DFT results

When monoclinic W2Mo5Cr (#10) is calculated with DFT (r2SCAN), the electrons per atom (filled shells, W 5d) is 4.8, the band centre from the Fermi level (filled shells, W 5d) is -3.02 eV, the electrons per atom (filled shells, Mo 4d) is 5.2, the band centre from the Fermi level (filled shells, Mo 4d) is -2.95 eV, the electrons per atom (filled shells, Cr 3d) is 5.0 and the band centre from the Fermi level (filled shells, Cr 3d) is -2.24 eV.
When Sc3RuIn3Si2 (P-62m) is calculated with DFT (r2SCAN), the electrons per atom (filled shells, In 5p) is 2.3, the band centre from the Fermi level (filled shells, In 5p) is -3.57 eV, the electrons per atom (filled shells, Si 3p) is 3.2 and the band centre from the Fermi level (filled shells, Si 3p) is -3.07 eV.
We ran DFT (r2SCAN) on La4RhInGe4 (C2/m) and found that its electrons per atom (filled shells, In 5s) is 1.2, its band centre from the Fermi level (filled shells, In 5s) is -5.36 eV, its electrons per atom (filled shells, In 5p) is 1.9, its band centre from the Fermi level (filled shells, In 5p) is -2.26 eV, its electrons per atom (filled shells, Ge 4s) is 1.3 and its band centre from the Fermi level (filled shells, Ge 4s) is -8.41 eV.
We ran DFT (r2SCAN) on orthorhombic BaZnIn4 (#63) and found that its electrons per atom (filled shells, Ba 5p) is 5.9, its band centre from the Fermi level (filled shells, Ba 5p) is -13.86 eV, its electrons per atom (filled shells, Zn 3d) is 10, its band centre from the Fermi level (filled shells, Zn 3d) is -7.78 eV, its electrons per atom (filled shells, In 5s) is 1.4 and its band centre from the Fermi level (filled shells, In 5s) is -5.08 eV.
When orthorhombic Rb2CdI2Cl2 (#40) is calculated with r2SCAN+rVV10, the electrons per atom (filled shells, Rb 4p) is 6.0, the band centre from the valence band top (filled shells, Rb 4p) is -9.25 eV, the electrons per atom (filled shells, Cd 4d) is 10, the band centre from the valence band top (filled shells, Cd 4d) is -7.03 eV, the electrons per atom (filled shells, I 5p) is 5.6 and the band centre from the valence band top (filled shells, I 5p) is -0.61 eV.
We ran r2SCAN+rVV10 on monoclinic Ca3MgBr2Cl6 (#12) and found that its electrons per atom (filled shells, Br 4p) is 5.7, its band centre from the valence band top (filled shells, Br 4p) is -0.91 eV, its electrons per atom (filled shells, Cl 3p) is 5.8 and its band centre from the valence band top (filled shells, Cl 3p) is -1.49 eV.
We ran DFT (r2SCAN) on Be2B24C (C222) and found that its electrons per atom (filled shells, B 2p) is 2.4, its band centre from the valence band top (filled shells, B 2p) is -4.81 eV, its electrons per atom (filled shells, C 2p) is 3.4 and its band centre from the valence band top (filled shells, C 2p) is -4.12 eV.
When Fe5Ge3O12 (Fdd2) is calculated with r2SCAN+U, the electrons per atom (filled shells, O 2p) is 5.1 and the band centre from the valence band top (filled shells, O 2p) is -4.49 eV.
When orthorhombic CuAu8In2 (#71) is calculated with DFT (r2SCAN), the electrons per atom (filled shells, Cu 3d) is 9.8, the band centre from the Fermi level (filled shells, Cu 3d) is -2.31 eV, the electrons per atom (filled shells, Au 5d) is 9.7, the band centre from the Fermi level (filled shells, Au 5d) is -4.64 eV, the electrons per atom (filled shells, In 5s) is 1.4 and the band centre from the Fermi level (filled shells, In 5s) is -5.93 eV.
When trigonal CsNaThF6 (#147) is calculated with DFT (r2SCAN), the electrons per atom (filled shells, F 2p) is 5.6 and the band centre from the valence band top (filled shells, F 2p) is -1.10 eV.
We ran DFT (r2SCAN) on AgCuZrS3 (Pnma) and found that its electrons per atom (filled shells, Ag 4d) is 9.8, its band centre from the valence band top (filled shells, Ag 4d) is -3.77 eV, its electrons per atom (filled shells, Cu 3d) is 9.6, its band centre from the valence band top (filled shells, Cu 3d) is -2.55 eV, its electrons per atom (filled shells, Zr 4d) is 2.7 and its electrons per atom (filled shells, S 3p) is 4.8.
When orthorhombic Ca2Pd2Al (#43) is calculated with DFT (r2SCAN), the electrons per atom (filled shells, Pd 4d) is 9.5, the band centre from the Fermi level (filled shells, Pd 4d) is -3.26 eV, the electrons per atom (filled shells, Al 3p) is 2.7 and the band centre from the Fermi level (filled shells, Al 3p) is -2.30 eV.
We ran DFT (r2SCAN) on tetragonal La2FeCo3Si4 (#115) and found that its electrons per atom (filled shells, La 5d) is 2.3, its band centre from the Fermi level (filled shells, La 5d) is -2.87 eV, its electrons per atom (filled shells, La 4f) is 0.2, its band centre from the Fermi level (filled shells, La 4f) is -2.00 eV, its electrons per atom (filled shells, Fe 3d) is 6.9 and its band centre from the Fermi level (filled shells, Fe 3d) is -2.21 eV.
When orthorhombic YPdPt (#63) is calculated with DFT (r2SCAN), the electrons per atom (filled shells, Y 4d) is 1.9, the band centre from the Fermi level (filled shells, Y 4d) is -2.96 eV, the electrons per atom (filled shells, Pd 4d) is 9.3, the band centre from the Fermi level (filled shells, Pd 4d) is -3.34 eV, the electrons per atom (filled shells, Pt 5d) is 9.0 and the band centre from the Fermi level (filled shells, Pt 5d) is -3.09 eV.
We ran DFT (r2SCAN) on YMg2ZnSn2 (Pmc21) and found that its electrons per atom (filled shells, Y 4d) is 2.3, its band centre from the Fermi level (filled shells, Y 4d) is -2.54 eV, its electrons per atom (filled shells, Zn 3d) is 10, its band centre from the Fermi level (filled shells, Zn 3d) is -7.84 eV, its electrons per atom (filled shells, Sn 5s) is 1.6 and its band centre from the Fermi level (filled shells, Sn 5s) is -8.03 eV.
We ran r2SCAN+rVV10 on rhombohedral Sr2RhGe (#160) and found that its electrons per atom (filled shells, Rh 4d) is 8.7, its band centre from the Fermi level (filled shells, Rh 4d) is -2.36 eV, its electrons per atom (filled shells, Ge 4s) is 1.6, its band centre from the Fermi level (filled shells, Ge 4s) is -8.77 eV, its electrons per atom (filled shells, Ge 4p) is 3.3 and its band centre from the Fermi level (filled shells, Ge 4p) is -2.71 eV.
When monoclinic Ca2MgSn3Te6 (#12) is calculated with r2SCAN+rVV10, the electrons per atom (filled shells, Sn 5s) is 1.9, the band centre from the valence band top (filled shells, Sn 5s) is -6.21 eV, the electrons per atom (filled shells, Sn 5p) is 1.8, the electrons per atom (filled shells, Te 5s) is 1.8, the band centre from the valence band top (filled shells, Te 5s) is -11.41 eV and the electrons per atom (filled shells, Te 5p) is 4.9.
When triclinic Rb2CoNp3O12 (#1) is calculated with r2SCAN+U, the electrons per atom (filled shells, Rb 4p) is 6.0, the band centre from the valence band top (filled shells, Rb 4p) is -9.53 eV, the electrons per atom (filled shells, Co 3d) is 6.7, the band centre from the valence band top (filled shells, Co 3d) is -4.66 eV, the electrons per atom (filled shells, Np 6d) is 1.7 and the band centre from the valence band top (filled shells, Np 6d) is -3.40 eV.
We ran DFT (r2SCAN) on rhombohedral V6Zn (#148) and found that its electrons per atom (filled shells, V 3d) is 4.0, its band centre from the Fermi level (filled shells, V 3d) is -1.51 eV, its electrons per atom (filled shells, Zn 3d) is 9.9 and its band centre from the Fermi level (filled shells, Zn 3d) is -7.35 eV.
When tetragonal CrMnCo2 (#139) is calculated with DFT (r2SCAN), the electrons per atom (filled shells, Cr 3d) is 5.1, the band centre from the Fermi level (filled shells, Cr 3d) is -2.15 eV, the electrons per atom (filled shells, Mn 3d) is 5.7, the band centre from the Fermi level (filled shells, Mn 3d) is -2.91 eV, the electrons per atom (filled shells, Co 3d) is 7.8 and the band centre from the Fermi level (filled shells, Co 3d) is -2.31 eV.
We ran DFT (r2SCAN) on orthorhombic DyCoSi2 (#63) and found that its electrons per atom (filled shells, Dy 5d) is 2.3, its band centre from the Fermi level (filled shells, Dy 5d) is -2.94 eV, its electrons per atom (filled shells, Co 3d) is 8.1, its band centre from the Fermi level (filled shells, Co 3d) is -1.75 eV, its electrons per atom (filled shells, Si 3p) is 2.9 and its band centre from the Fermi level (filled shells, Si 3p) is -3.62 eV.
We ran DFT (r2SCAN) on monoclinic Pt6AgB3 (#8) and found that its electrons per atom (filled shells, Pt 5d) is 8.9, its band centre from the Fermi level (filled shells, Pt 5d) is -3.82 eV, its electrons per atom (filled shells, Ag 4d) is 9.8, its band centre from the Fermi level (filled shells, Ag 4d) is -4.15 eV, its electrons per atom (filled shells, B 2p) is 2.4 and its band centre from the Fermi level (filled shells, B 2p) is -5.32 eV.
When hexagonal Sc10In3Bi3 (#189) is calculated with DFT (r2SCAN), the electrons per atom (filled shells, Sc 3d) is 1.8, the band centre from the Fermi level (filled shells, Sc 3d) is -1.38 eV, the electrons per atom (filled shells, In 5s) is 1.3, the band centre from the Fermi level (filled shells, In 5s) is -5.76 eV, the electrons per atom (filled shells, In 5p) is 2.9 and the band centre from the Fermi level (filled shells, In 5p) is -1.76 eV.
We ran r2SCAN+rVV10 on hexagonal Y6IrAs2 (#189) and found that its electrons per atom (filled shells, Y 4d) is 2.1, its band centre from the Fermi level (filled shells, Y 4d) is -2.09 eV, its electrons per atom (filled shells, Ir 5d) is 8.0, its band centre from the Fermi level (filled shells, Ir 5d) is -2.86 eV, its electrons per atom (filled shells, As 4s) is 1.5 and its band centre from the Fermi level (filled shells, As 4s) is -11.30 eV.